Compound	Space group	System	Method	Remark	Result
NiCu$_{3}$In$_{2}$	P-3m1, no. 164	-1.2% biaxial strain in the (10-10) plane	GGA-PBEsol	-	near-Fermi-level density of states (DOS, window half-width ≈ 0.2 eV) 0.328 states/eV per atom; energy relative to the unstrained structure 1.257 meV atom⁻¹; ⟨σ$_{∥}$⟩ (tension positive) -0.839 GPa
NiRhAl$_{2}$	I-4m2, no. 119	-	HSE	-	near-Fermi-level density of states (DOS, window half-width ≈ 0.2 eV) 0.315 states/eV per atom; average electron speed at the Fermi level 6.779 10⁵ m/s; C11 211.8 GPa; C12 237.1 GPa; C13 119.5 GPa; C33 268.0 GPa
HfAgIn	P6$_{3}$/mmc, no. 194	on the lattice of HfPdIn	GGA-PBEsol	-	near-Fermi-level density of states (DOS, window half-width ≈ 0.2 eV) 0.601 states/eV per atom; direction-averaged Drude plasma frequency 4.938 eV; basal-plane Drude plasma energy ħω_p 2.985 eV; c-axis Drude plasma frequency 7.439 eV; direction-averaged ρλ 10.86 10⁻¹⁶ Ω m²; bulk resistivity × MFP, basal plane 27.08 10⁻¹⁶ Ω m²
MgZrNi$_{4}$	F-43m, no. 216	-	r²SCAN	-	near-Fermi-level density of states (DOS, window half-width ≈ 0.2 eV) 0.578 states/eV per atom
SrRhO$_{3}$	Imma, no. 74	-	LDA	-	near-Fermi-level density of states (DOS, window half-width ≈ 0.2 eV) 0.877 states/eV per atom; degree of spin polarisation around E$_{F}$ -12.90 %; maximum atom-resolved spin moment 0.295 μB
Nb$_{3}$Mo$_{3}$PtAl	Pmm2, no. 25	-	LDA	-	near-Fermi-level density of states (DOS, window half-width ≈ 0.2 eV) 1.101 states/eV per atom
LuYRu$_{2}$Si$_{2}$	P4mm, no. 99	-	GGA-PBEsol	-	near-Fermi-level density of states (DOS, window half-width ≈ 0.2 eV) 0.617 states/eV per atom; modulus of rigidity (Hill average) 63.73 GPa; Hill Young's modulus E$_{H}$ 162.2 GPa; C11 223.5 GPa; C12 76.33 GPa; C13 77.47 GPa
CrRh$_{2}$	P6$_{3}$/mmc, no. 194	-	r²SCAN	-	near-Fermi-level density of states (DOS, window half-width ≈ 0.2 eV) 0.745 states/eV per atom
Ba$_{2}$ScO$_{4}$	I4/mmm, no. 139	-	vdW-DF2	-	near-Fermi-level density of states (DOS, window half-width ≈ 0.2 eV) 1.306 states/eV per atom
WAlO$_{4}$	Cmmm, no. 65	+3.6% biaxial strain in the (010) plane	mBEEF	-	near-Fermi-level density of states (DOS, window half-width ≈ 0.2 eV) 0.174 states/eV per atom; energy relative to the unstrained structure 42.95 meV atom⁻¹; ⟨σ$_{∥}$⟩ (tension positive) 18.22 GPa
Ca3Ni2O5	Immm	-	r²SCAN+rVV10	-	near-Fermi-level density of states (DOS, window half-width ≈ 0.2 eV) 0.233 states/eV per atom; maximum atom-resolved spin moment 0.000 μB
Ge$_{5}$Sn	P3m1, no. 156	-	r²SCAN	-	near-Fermi-level density of states (DOS, window half-width ≈ 0.2 eV) 0.033 states/eV per atom
Mo$_{4}$Cu$_{3}$Pt	Fmm2, no. 42	-	v2-sregTM	-	near-Fermi-level density of states (DOS, window half-width ≈ 0.2 eV) 0.681 states/eV per atom
ordered LaIn$_{0.5}$Al$_{0.5}$	P4/mmm, no. 123	-	SCAN+rVV10	-	near-Fermi-level density of states (DOS, window half-width ≈ 0.2 eV) 0.441 states/eV per atom; average electron speed at the Fermi level 3.959 10⁵ m/s
ScRh$_{2}$NiB	P4/mmm, no. 123	-	GGA-PBEsol	-	near-Fermi-level density of states (DOS, window half-width ≈ 0.2 eV) 0.062 states/eV per atom
Ru5GeSi4	P4/mmm	-	WC	doubtful: the k-mesh, or the interpolation on it, may be too coarse	near-Fermi-level density of states (DOS, window half-width ≈ 0.2 eV) 0.105 states/eV per atom
Zr$_{2}$ZnC	P6$_{3}$/mmc, no. 194	-	HSE	-	near-Fermi-level density of states (DOS, window half-width ≈ 0.2 eV) 0.497 states/eV per atom
Ag$_{3}$Zn$_{5}$	Cmmm, no. 65	-	LDA	-	near-Fermi-level density of states (DOS, window half-width ≈ 0.2 eV) 0.261 states/eV per atom
BaMn$_{2}$NAs	I4mm, no. 107	-	HSE	-	near-Fermi-level density of states (DOS, window half-width ≈ 0.2 eV) 0.207 states/eV per atom; degree of spin polarisation around E$_{F}$ 17.03 %
Pd$_{3}$TeS$_{3}$Se$_{2}$	Cm, no. 8	on the lattice of Pt3TeS3Se2	r²SCAN+D3(BJ)	-	near-Fermi-level density of states (DOS, window half-width ≈ 0.2 eV) 0.361 states/eV per atom
Nb$_{2}$Co	I4/mcm, no. 140	-	GGA-PBEsol	-	near-Fermi-level density of states (DOS, window half-width ≈ 0.2 eV) 0.893 states/eV per atom
MgIr3	Imm2	-2.25% biaxial strain in the (001) plane, other dimensions held	HSEsol	-	near-Fermi-level density of states (DOS, window half-width ≈ 0.2 eV) 0.316 states/eV per atom; average electron speed at the Fermi level 7.783 10⁵ m/s; energy relative to the unstrained structure 33.63 meV atom⁻¹; ⟨σ$_{∥}$⟩ (tension positive) -18.30 GPa
V$_{3}$TaRu$_{2}$	P4/mmm, no. 123	-	SG4	-	near-Fermi-level density of states (DOS, window half-width ≈ 0.2 eV) 1.161 states/eV per atom
Nb2Ta4Mo3	P-3m1	-	r²SCAN+SOC	-	near-Fermi-level density of states (DOS, window half-width ≈ 0.2 eV) 0.899 states/eV per atom
HfZr2	P6/mmm	-0.5% biaxial strain in the (0001) plane	TM	-	near-Fermi-level density of states (DOS, window half-width ≈ 0.2 eV) 0.738 states/eV per atom; average electron speed at the Fermi level 3.717 10⁵ m/s; energy relative to the unstrained structure 0.925 meV atom⁻¹; ⟨σ$_{∥}$⟩ (tension positive) -1.278 GPa
InAu$_{2}$Sb	Pm, no. 6	-0.75% uniaxial strain along [010]	rev-vdW-DF2	-	near-Fermi-level density of states (DOS, window half-width ≈ 0.2 eV) 0.408 states/eV per atom; average electron speed at the Fermi level 8.702 10⁵ m/s; energy relative to the unstrained structure 0.152 meV atom⁻¹; uniaxial normal stress (compression negative) -0.289 GPa
MgCuZn	Imma	-	r²SCAN	-	near-Fermi-level density of states (DOS, window half-width ≈ 0.2 eV) 0.236 states/eV per atom; direction-averaged Drude plasma frequency 6.518 eV; direction-averaged ρλ 12.28 10⁻¹⁶ Ω m²
CaZnAgGa	F-43m, no. 216	on the lattice of CaMgAgGa	r²SCAN	-	near-Fermi-level density of states (DOS, window half-width ≈ 0.2 eV) 0.415 states/eV per atom; average electron speed at the Fermi level 7.830 10⁵ m/s; direction-averaged Drude plasma frequency 5.702 eV; direction-averaged ρλ 13.07 10⁻¹⁶ Ω m²
CaRu$_{2}$GeAs	I4mm, no. 107	-	r²SCAN	-	near-Fermi-level density of states (DOS, window half-width ≈ 0.2 eV) 0.512 states/eV per atom
TaHfMo$_{2}$P$_{4}$	Amm2, no. 38	-	LDA	-	near-Fermi-level density of states (DOS, window half-width ≈ 0.2 eV) 0.309 states/eV per atom
Pb$_{3}$CGe$_{2}$	I-4m2, no. 119	-	r²SCAN+rVV10+SOC	-	near-Fermi-level density of states (DOS, window half-width ≈ 0.2 eV) 0.205 states/eV per atom
Hf$_{2}$TiN$_{2}$	R3m, no. 160	on the lattice of Hf2ZrN2	HSE	-	near-Fermi-level density of states (DOS, window half-width ≈ 0.2 eV) 0.384 states/eV per atom